Computed values

trigonal vanadium diselenide [P3̄m1, #164], sheet, 1-layer-thick film by rev-vdW-DF2 → cleaving energy 0.38 J m⁻²
Bi2SSe2 [R-3m], sheet, 2 layers by PBE+D3(BJ) → cleaving energy 0.40 J m⁻²
monoclinic HfSSe [P2/m, #10], sheet, N = 2 layers by optB88-vdW → cleaving energy 0.42 J m⁻²
3R-molybdenum disulfide [R3m, #160], sheet, N = 2 layers by PBE+D3(BJ) → cleaving energy 0.55 J m⁻²